Simulation summary

compound  theory  E_singlet − E_triplet [eV]
3C-SiC:NV⁻ (cap Ge/Ge/Ge, strain ε = (−2%, −2%, +1.2%))  r2SCAN with broken-symmetry determinants  0.20
NV⁻ in diamond at (−0.3, −0.3, 0)% strain  r2SCAN with broken-symmetry determinants  0.29